Simulation summary

Q: What does DFT-PBE give for HfZr4TiN6 [Cm] (-2.4% biaxial strain in the (100) plane)?
A: The longest Zr bond length in the first coordination shell is 2.365 Å and the out-of-plane strain normal to (100) is 2.167 %.

Task: estimate the DFT-PBE result for GeMoCSn [Pmm2].
Answer: D(E) averaged from about 0.2 eV below to about 0.2 eV above EF 0.528 states/eV per atom and mean Fermi velocity ⟨vF⟩ 4.466 10⁵ m/s

Task: estimate the DFT-PBEsol result for AgCrMn3O8 [C2/m].
Answer: formation enthalpy -1.59 eV/atom

Task: estimate the PBE+D3(BJ) result for MoSSe [P-3m1] (+4.5% [0001] uniaxial strain, lateral dimensions fixed).
Answer: mean nearest-neighbour distance 2.448 Å, shortest Mo nearest-neighbour distance 2.408 Å and longest Mo bond length in the first coordination shell 2.527 Å

Task: estimate the MACE-MPA-0 (machine-learned potential) result for WNiGe [P4/nmm].
Answer: lowest zone-center optical phonon frequency (negative if imaginary) 46.56 1/cm

Q: What does DFT-PBE give for TaVSe5 [I4mm]?
A: The magnetic moment per atom is 0.13 μ_B/atom.

Task: estimate the DFT-PBEsol result for a nanosheet of tungsten disulphide (WS2).
Answer: E_vac − E_CBM 3.76 eV

Q: What does PET-OMat-S (machine-learned potential) give for ordered Hf0.75Ti0.25O2 [Immm] (+3% uniaxial strain parallel to [100])?
A: The mean atomic volume is 12.3 A^3/atom.

Task: estimate the WC result for Ba3PbTi2O9 [P4mm] (at 15 GPa).
Answer: electron effective mass m* 0.31 m_0

Task: estimate the GFN1-xTB (tight binding) result for InGaAl2P4 [P-42m] (-3.6% uniaxial strain parallel to [001]).
Answer: mean atomic volume 22.4 A^3/atom

Q: What does GFN1-xTB (tight binding) give for Si8CGe7 [C2] ((001) in-plane biaxial strain of +1.5%, no out-of-plane cell relaxation) (remark: doubtful)?
A: The electron effective mass m* is 0.21 m_0.

Task: estimate the DFT-PBEsol result for ZnSc2O4 [Fd-3m].
Answer: mean atomic volume 11.8 A^3/atom

Task: estimate the PET-MAD-S 1.6 (machine-learned potential) result for SrPbNb2O6 [P4/mmm] (+2% uniaxial strain parallel to [001]).
Answer: strain energy 4.683 meV/atom and σ_uniaxial (tensile > 0) 5.472 GPa

Task: estimate the DFT (LDA) result for Pb2TiMnO6 [P4/mmm].
Answer: formation enthalpy -2.12 eV/atom

Task: estimate the DFT-PBEsol result for FeCo2Sn3 [Cmmm].
Answer: magnetic moment per atom 0.27 μ_B/atom

Q: What does DFT-r2SCAN give for Fe5Pt2Ni3 [P2/m]?
A: The D(E) averaged from about 0.2 eV below to about 0.2 eV above EF is 0.592 states/eV per atom, the spin polarization P close to the Fermi level is -51.42 % and the maximum site-projected spin moment is 2.998 Bohr magnetons.